DFT results

r2SCAN on r2SCAN+rVV10 geometries run on H-terminated Si(100)-(2×1) (one H per dimer atom), surface Si atom (bonded to H and 2 Si, and to Zn of the adsorbate; 0.1 Å above the adsorbate-free surface's top heavy atom) beside reacted ZnMe2 (split into CH3Zn (on Si) and CH3 (on Si)), coverage 0.85 per nm² (remark: other products may be lower) finished: ground-state Bader charge of Si = 0.56 e, final-state partial charge on Si from Bader analysis, including the charge of the core hole = -0.61 e
r2SCAN on r2SCAN+rVV10 geometries run on H-terminated Si0.5Ge0.5(100)-(2×1) (one H per dimer atom), Si atom (in F2Si; bonded to 2 F, and to Si and Ge of the surface) of reacted SiF2 (inserted into a surface Ge-Si bond), coverage 0.82 per nm² (remark: one random arrangement of the alloy; other products may be lower) finished: ground-state Bader charge of Si = 1.66 e, final-state partial charge on Si from Bader analysis, including the charge of the core hole = 1.15 e, adsorbate Bader electron gain in the core-hole state (overstates charge transfer) = 1.28
r2SCAN on r2SCAN+rVV10 geometries run on α-cristobalite SiO2(101) with 2.4 OSiMe3 and 2.4 OH per nm², surface Si atom (bonded to O and 2 C, and to O of the adsorbate; 1.5 Å below the adsorbate-free surface's top heavy atom) beside reacted atomic O (turned into CH3O (with CH3 from the slab, on Si)), coverage 0.61 per nm² (remark: one of several forms of this termination; other products may be lower) finished: ground-state Bader charge of Si = 3.01 e, final-state partial charge on Si from Bader analysis, including the charge of the core hole = 2.61 e
r2SCAN meta-GGA run on beta-trisilicon tetranitride (P63/m, no. 176), N vacancy (VN), charge -1, on the N site with 3 Si at 1.73 to 1.74 Å (remark: the vacancy's electrons may be shared out unevenly) finished: Bader charge on a single Si atom at 1.3 Å from the defect centre = 2.31 e, q_Bader(Si) averaged over 2 atoms 1.7 Å from the defect center = 1.94 e, Bader charge on a single N atom at 2.6 Å from the defect centre = -2.29 e, q_Bader(N) averaged over 4 atoms 2.7 Å from the defect center = -2.29 e, q_Bader(N) averaged over 2 atoms 2.8 Å from the defect center = -2.30 e, q_Bader(N) averaged over 2 atoms 3.1 Å from the defect center = -2.34 e
r2SCAN on r2SCAN+rVV10 geometries run on bare, unpassivated NiSi(010) (space group No. 62, Pnma setting, b shortest), surface Si atom (bonded to 4 Ni and Si, and to F of the adsorbate; 0.1 Å above the adsorbate-free surface's top heavy atom) beside reacted SiMe3F (split into C3H9Si (on Si) and F (on Si)), coverage 0.89 per nm² (remark: the thin slab distorts; the surface is metastable, as it has a lower form; other products may be lower) finished: ground-state Bader charge of Si = 1.04 e, final-state partial charge on Si from Bader analysis, including the charge of the core hole = 0.38 e
r2SCAN meta-GGA run on 4H-carborundum, H-O pair (H(i)–O(i)), 4H polytype, charge -1 finished: Bader charge on a single Si atom at 2.9 Å from the defect centre = 2.73 e, q_Bader(C) averaged over 2 atoms 3.2 Å from the defect center = -2.71 e, Bader charge on a single C atom at 3.4 Å from the defect centre = -2.72 e, q_Bader(Si) averaged over 2 atoms 3.6 Å from the defect center = 2.75 e, Bader charge on a single Si atom at 3.8 Å from the defect centre = 2.73 e, Bader charge on a single C atom at 4.5 Å from the defect centre = -2.74 e
r2SCAN on r2SCAN+rVV10 geometries run on adsorbate-free Ir(111), Si atom (in C3H9Si; bonded to 3 C, and to Ir of the surface) of reacted SiHMe3 (split into C3H9Si (on Ir) and H (on Ir)), coverage 0.98 per nm² (remark: other products may be lower) finished: ground-state Bader charge of Si = 2.53 e, final-state partial charge on Si from Bader analysis, including the charge of the core hole = 1.45 e, adsorbate Bader electron gain in the core-hole state (overstates charge transfer) = 1.01
r2SCAN on r2SCAN+rVV10 geometries run on bare C54-TiSi2(001), surface Si atom (bonded to Si and 3 Ti, and to 2 Si of the adsorbate; 0.1 Å above the adsorbate-free surface's top heavy atom) beside reacted Si2H6 (split into 2 × SiH3 (on Si and Ti)), coverage 0.64 per nm² (remark: the thin slab distorts; the surface is metastable, as it has a lower form; other products may be lower) finished: ground-state Bader charge of Si = -0.30 e, final-state partial charge on Si from Bader analysis, including the charge of the core hole = -1.25 e
r2SCAN on r2SCAN+rVV10 geometries run on bare RuAl (110) substrate, Si atom (in C5H16NSi2; bonded to N and 3 C) of reacted SiMe3(NHSiMe3) (split into C5H16NSi2 (on Ru) and CH3 (on Ru)), coverage 1.00 per nm² (remark: other products may be lower) finished: ground-state Bader charge of Si = 2.86 e, final-state partial charge on Si from Bader analysis, including the charge of the core hole = 2.11 e, adsorbate Bader electron gain in the core-hole state (overstates charge transfer) = 0.57
r2SCAN on r2SCAN+rVV10 geometries run on bare CoSi2(111) slab whose topmost trilayer is Si–Co–Si, surface Si atom (bonded to 3 Co and 2 Si, and to O of the adsorbate; level with the adsorbate-free surface's top heavy atom) beside reacted acetic acid (split into C2H3O (on Co and Si) and OH (on Si)), coverage 0.91 per nm² (remark: other products may be lower) finished: ground-state Bader charge of Si = 1.27 e, final-state partial charge on Si from Bader analysis, including the charge of the core hole = 0.46 e
r2SCAN on r2SCAN+rVV10 geometries run on (2×2)-O/Ru(0001) (0.25 ML, hcp hollow), Si atom (bonded to H and 3 C) of intact adsorbed SiHMe3, coverage 0.99 per nm² (remark: at best metastable, as a reacted form is lower) finished: ground-state Bader charge of Si = 2.74 e, final-state partial charge on Si from Bader analysis, including the charge of the core hole = 1.74 e, adsorbate Bader electron gain in the core-hole state (overstates charge transfer) = 0.44
r2SCAN meta-GGA run on sinoite (disilicon dinitride oxide), F-F pair (FO–FO), charge 0, atom: Si with 1 F at 1.75 Å, 3 N at 1.78 to 1.99 Å and 1 Si at 2.45 Å, 1.2 Å from the defect finished: ground-state Bader charge of Si = 2.52 e, change in Si Bader charge relative to the perfect crystal = -0.61 e